RbGeI3 (rubidium germanium iodide) [Pnma] by HSE => theoretical band-gap energy 2.73 eV
TaNb2W [F-43m] by r²SCAN => bare Drude plasma energy 8.43 eV, lowest plasmon frequency 14.23 eV, Q_LSP (−ε′/ε″) at 633 nm 0.12, fraction of incident sunlight absorbed by an opaque specimen 33 %, luminous transmittance of a 10 nm thick film 23 %, average interband ε₂ between 800 and 2500 nm 13
TaNiIr2 [P4/mmm] by r²SCAN => net magnetization 0.17 μ_B/atom
Ba3InSb3 [Pnma] by r2SCAN+rVV10 => In-site V_zz -3.37 ×10²¹ V/m², asymmetry parameter of the electric field gradient at In 0.72, magnitude of C_Q(In) 62.9 MHz, highest nuclear quadrupole resonance frequency of indium 10.0 MHz
Ba4BiS2 [Cmcm] by r2SCAN+rVV10 => barium 5p occupation number per atom 6.0, band center ε_5p − E_F of occupied Ba states -14.35 eV, bismuth 6s occupation number per atom 1.8, band center ε_6s − E_F of occupied Bi states -10.20 eV, bismuth 6p occupation number per atom 4.9, band center ε_6p − E_F of occupied Bi states -1.73 eV
SrAu2O2 [I41/amd] by r2SCAN shifted to the HSE06 gap+SOC => RI (long-wavelength limit) 2.54, ε_∞ 6.47, real refractive index (589 nm) 2.85, optical birefringence (λ → ∞) 0.049, birefringence at 589 nm 0.143, photon energy at which the direct absorption coefficient reaches 1 μm⁻¹ 1.85 eV
TlFe2S3 [P21/m] by r2SCAN shifted to the HSE06 gap => theoretical absorption edge offset above E_g 0.12 eV, photon energy at which the direct absorption coefficient reaches 10 μm⁻¹ 2.51 eV, α_direct at λ = 589 nm 0.00 per μm, ideal solar conversion efficiency of a 0.5 micron thick PV cell without phonon-assisted absorption 14.3 %
K2Na(O2)4 [P-1] by r²SCAN => electron density-of-states effective mass 4.6 mₑ, effective DOS N_c (T = 300 K) 2.5e+20 per cm³, energy separation to the next conduction band of the same spin 0.04 eV, energy of the opposite-spin conduction band minimum above the CBM 4.20 eV, valence-band hole effective mass 3.5 mₑ, valence band DOS mass 4.9 mₑ
Sn(SCN)2 [P-1] by r2SCAN+rVV10 => bulk modulus K 16 GPa
Sc3Cu4Sn2Si2 [Immm] by r²SCAN => R at λ = 450 nm 52 %, R at λ = 550 nm 50 %, R at λ = 633 nm 51 %, R at λ = 650 nm 51 %
Sr2Rh3IrAs4 [P-4m2] by r²SCAN => modulus of rigidity 44.2 GPa, Young modulus 118 GPa, Poisson's ratio ν 0.34, D_calc 8.67 g/cm^3, B 121 GPa, universal anisotropy factor A_U 0.49
Nb5Ge3 [P63/mcm] by r²SCAN => CIELAB lightness 78, colour parameter a* 2, b* (CIELAB color) 3, colour coordinate C* (CIELAB) 3
Ca2AsH [P4/nmm] by r2SCAN shifted to the HSE06 gap => refractive index at 589 nm (E ⊥ c) 3.18, refractive index along the c axis at 589 nm 3.06
Ti6Ru7Al16 [Fm-3m] by r²SCAN => bulk modulus K 153 GPa
C7H5MgNO5 [P21/c] by r2SCAN+rVV10 => energy separation ΔE to the next valence band 0.00 eV
Hf4InGaN2 [P-6m2] by r²SCAN => distance between the nearest hafnium and nitrogen atoms 2.24 Å, distance between the nearest hafnium and gallium atoms 2.86 Å, distance between the nearest hafnium and indium atoms 3.08 Å
Lu2MgS4 thiospinel by r²SCAN => B/G ratio 2.45, longitudinal wave velocity 4.63 km s⁻¹, transverse sound velocity 2.38 km s⁻¹, Debye sound velocity v_D 2.67 km s⁻¹, characteristic Debye temperature Θ 277 K, minimum phonon thermal conductivity 0.64 W/(m·K)
ScTi2Ir9 [P4/mmm] by r²SCAN => bulk modulus K 298 GPa
meridianiite (MgSO4·11H2O) by HSE => theoretical band-gap energy 7.10 eV
NiRh2Zn [I-4m2] by r²SCAN => bare Drude plasma energy 3.63 eV, lowest bare plasma energy over all polarisations 2.84 eV, Q_LSP (−ε′/ε″) at 633 nm 0.25, fraction of incident sunlight absorbed by an opaque specimen 30 %, luminous transmittance of a 10 nm thick film 12 %, width of the photon-energy range with hyperbolic dispersion 0.00 eV
YScZn4 [P6/mmm] by r²SCAN => plasma frequency ω_p 4.65 eV, rms electron group velocity at E_F 5.65 ×10⁵ m/s, interconnect figure of merit ρλ 13.6 ×10⁻¹⁶ Ω m², lowest plasma frequency ω_p 4.60 eV, largest intraband plasma frequency 4.67 eV, ρ × λ (best axis) 12.3 ×10⁻¹⁶ Ω m²
RaSrO2 [R-3m] by r2SCAN shifted to the HSE06 gap => RI (long-wavelength limit) 1.91, ε_∞ 3.64, real refractive index (589 nm) 1.95, optical birefringence (λ → ∞) 0.003, birefringence at 589 nm 0.000, Abbe value 30
CrFeAs4 [P2/m] by r²SCAN => average atomic basin volume of chromium from Bader analysis 10.9 Å³, average atomic basin volume of iron from Bader analysis 10.9 Å³, average atomic basin volume of arsenic from Bader analysis 19.2 Å³
SrPt2Sb2 [I4/mmm] by HSE => theoretical electronic band gap E_g with SOC included 0.00 eV; vs expt.: SrPt2Sb2 (phase not stated): band gap 0 eV (a metal, no gap)